DFT results

tetragonal VNi₂Ge (I4/mmm); PET-OMat-S (machine-learned potential); lowest zone-center optical phonon frequency (negative if imaginary): 157.5 cm-1